{"formula": "B2 PdAl", "sg": "Pm-3m", "case": "substitutional Cu on the Al site (Cu(Al)), 1 of 16 replaced", "xc": "r²SCAN+rVV10", "DOS near EF (about ±0.4 eV) [states/eV per atom]": 0.309}
{"formula": "Ti3Rh", "sg": "Cmcm", "case": "substitutional Nb on the Ti site (Nb(Ti)) (site 1 of 2), 1 of 24 replaced", "xc": "BEEF-vdW", "DOS near EF (about ±0.4 eV) [states/eV per atom]": 1.059}